First-principles data

At the DFT (PBEsol) level, the (10-10) facet of MgCd2Se3 (magnesium cadmium selenide) in P-3m1 (13.7 Å slab) shows a γ_surf of 0.63 J/m^2.

According to PBEsol+DMFT, the (110) facet of CoCr2Se4 (cobalt chromium selenide) in C2/m (3.4 Å slab) has a maximum long-time d-shell magnetic moment in the paramagnetic phase of 3.115 μB and a maximum equal-time d-shell moment of 3.423 μB.

At the PBEsol+DMFT level, neutral Mn_{Zn} (next to 8 Rh and 6 Zn) in Mn-Rh-Zn compound MnRh3Zn4 in P4/mmm (32 atoms per supercell) shows a maximum long-time d-shell magnetic moment in the paramagnetic phase of 3.772 μB and a maximum equal-time d-shell moment of 3.903 μB.

According to BEEF-vdW, the La-Pt compound La3Pt2 in R-3 has a near-Fermi-level density of states (DOS, window half-width ≈ 0.4 eV) of 1.030 states/eV per atom.

According to HISS, neutral Va_{Te} (site 4 of 5) in CdHg2Zn2Te5 (cadmium mercury zinc telluride) in Cm (30 atoms per supercell) has a calculated maximum gap around the Fermi energy of 0.926 eV and a calculated E_gap (HOMO-LUMO) of 0.926 eV.

According to DFT (LDA), the (110) facet of Ti-In compound Ti5In4 in I4/mmm (21.4 Å slab) has a near-Fermi-level density of states (DOS, window half-width ≈ 0.2 eV) of 1.036 states/eV per atom.

At the DFT (r2SCAN) level, Y4Hf4Zn7Cd in I4/mmm (close pair) shows a near-Fermi-level density of states (DOS, window half-width ≈ 0.4 eV) of 0.627 states/eV per atom and a pair association energy (negative favors association) of -0.062 eV.

According to DFT (PBEsol), the (010) surface of KTlO in C2/m (5.4 Å film) has an IP of 3.25 eV.

At the DFT (r2SCAN) level, neutral Cu_{Si} in Cu6InSi (copper indium silicide) in Pmm2 (32 atoms per supercell) shows a near-Fermi-level density of states (DOS, window half-width ≈ 0.4 eV) of 0.287 states/eV per atom.

According to BEEF-vdW, a (101)-oriented film of Ba-Pt-Al compound BaPt4Al4 (slab thickness of about 8 Å, indexed in the ordered cell, Al atoms nearest the surface replaced with In) has a workfunction of 4.43 eV.

At the DFT (r2SCAN) level, I_{S} (site 1 of 2) in Sc8As3SeS4 in R-3m (1-in-8 replacement) shows a cell parameter a of 7.626 Å, a c-axis lattice parameter of 18.66 Å, a mean distance between the dopant and its 6 nearest neighbours of 2.922 Å and a volume change per atom of 2.632 %.

At the DFT (LDA) level, the (110) facet of Mn-Ni-Zn compound Mn2Ni4Zn3 in C2/m (9.9 Å slab) shows a net magnetization of 0.89 Bohr magnetons per atom.